## fluorinated β-Ga2O3(010), with 11.6 F per nm², ligand transfer F* + SiBr(CH3)3 → Br* + SiF(CH3)3, which hands Br to a top Ga atom (originally bonded to 3 F and 2 O), 1.37 nm² cell
HSE06-D3(BJ)//r2SCAN+rVV10 results
remark: not checked against measurements; the ligand ends on another atom; the surface is metastable, as it has a lower form
reaction energy from the separated reactants to the separated products: -0.93 eV
energy to desorb the gaseous product: 0.52 eV

## non-crystalline SiC hydrogenated to 42 at.% H (cell formula Si40C44H60), reaction Si-H + CH3OH → Si-OCH3 + H2 of one molecule with one Si-H bond, mean over 3 typical bonds
r2SCAN+rVV10 results
remark: this method missed its lab check on reaction energies; the glass is a bond-switching model
energy change on reaction (starting from the free gas and the empty glass, by-product lost to the gas phase, negative if energetically favoured): -0.06 eV